AuRu<sub>2</sub>Y<sub>3</sub> (space group P4/mmm), (110) slab, film thickness 7.2 Å | PBEsol | surface energy: 1.55 J/m2
NiPS (space group P2<sub>1</sub>/c), (010) slab, film thickness 10.9 Å | MACE-MPA-0 (machine-learned potential) | surface energy: 0.47 J/m2
PtRh<sub>4</sub>Ta<sub>5</sub> (space group P4/mmm), (110) slab, film thickness 8.0 Å | r²SCAN+D3(BJ)+SOC (remark: doubtful: it includes the strain energy of another functional's geometry) | surface energy: 3.33 J/m2
Hf<sub>3</sub>Se (space group I-4), (100) slab, film thickness 10.8 Å | r2SCAN (remark: doubtful: it includes the strain energy of another functional's geometry) | surface energy: 1.89 J/m2
FeIr<sub>2</sub>Rh (space group Pmm2), (110) slab, film thickness 4.3 Å | PBEsol (remark: not the ground state) | surface energy: 2.46 J/m2
double perovskite La<sub>2</sub>O<sub>6</sub>PtZn, (010) slab, film thickness 8.6 Å | r²SCAN+D3(BJ) | surface energy: 1.74 J/m2
MgN<sub>2</sub>Sn (space group Pna2<sub>1</sub>), (100) slab, film thickness 8.9 Å | MS1 (remark: doubtful: it includes the strain energy of another functional's geometry) | surface energy: 1.69 J/m2
Co<sub>2</sub>PtSi<sub>2</sub> (space group P4/mbm), (100) slab, film thickness 13.2 Å | HSE06 (remark: doubtful: it includes the strain energy of another functional's geometry) | surface energy: 2.17 J/m2
Al<sub>3</sub>Ga<sub>7</sub> (space group C2/m), (110) slab, film thickness 11.5 Å | r²SCAN+D4 | surface energy: 0.74 J/m2
Al<sub>3</sub>Ga<sub>2</sub>InP<sub>6</sub> (space group C2), (100) slab, film thickness 11.7 Å | PET-OMAD-S (machine-learned potential) | surface energy: 0.92 J/m2
SiTi<sub>5</sub> (space group Cmmm), (100) slab, film thickness 7.8 Å | r²SCAN+rVV10 | surface energy: 2.04 J/m2
LaSb<sub>2</sub> (space group P4/nmm), (100) slab, film thickness 13.6 Å | PET-MAD-S 1.6 (machine-learned potential) | surface energy: 0.63 J/m2
PtTa<sub>5</sub> (space group C2/m), (110) slab, film thickness 12.7 Å | PBEsol | surface energy: 2.98 J/m2
As<sub>2</sub>Hf<sub>4</sub>PSb (space group P-6m2), (11-20) slab, film thickness 3.8 Å | HSE06 (remark: doubtful: it includes the strain energy of another functional's geometry) | surface energy: 1.02 J/m2
Ca4Mg (space group I4/m), (100) surface, 9.6 Å film | MEAM (force field) | surface energy: 0.47 J/m2
Sc3Ir2Zn (space group P4/mmm), (101) surface, 12.1 Å film | r2SCAN | surface energy: 2.15 J/m2
As<sub>2</sub>CuY<sub>2</sub> (space group P6<sub>3</sub>/mmc), (11-20) slab, film thickness 8.1 Å | SOGGA (remark: doubtful: it includes the strain energy of another functional's geometry) | surface energy: 1.53 J/m2
ThFe2Ge2 (space group I4/mmm), (101) surface, 11.3 Å film | r2SCAN (remark: doubtful: the reference from which the result counts may be unsound) | surface energy: 0.95 J/m2
V<sub>4</sub>W<sub>5</sub> (space group C2/m), (001) slab, film thickness 13.0 Å | r2SCAN | surface energy: 3.80 J/m2
Mo<sub>3</sub>Ru<sub>5</sub> (space group P-6m2), (11-20) slab, film thickness 6.8 Å | r²SCAN+D3(BJ) | surface energy: 3.47 J/m2
VPd2NiGe2 (space group P21/m), (100) surface, 12.4 Å film | HSEsol (remark: doubtful: it includes the strain energy of another functional's geometry) | surface energy: 1.13 J/m2
Cl<sub>3</sub>Li<sub>2</sub>Tl (space group Immm), (010) slab, film thickness 7.7 Å | r²SCAN+SOC | surface energy: 0.17 J/m2
Rh<sub>2</sub>YZn<sub>2</sub> (space group P4/mbm), (100) slab, film thickness 7.2 Å | rev-vdW-DF2 (remark: doubtful: it includes the strain energy of another functional's geometry) | surface energy: 1.89 J/m2
RbSrCl2Br (space group P4/mbm), (100) surface, 7.6 Å film | WC (remark: doubtful: it includes the strain energy of another functional's geometry) | surface energy: 0.25 J/m2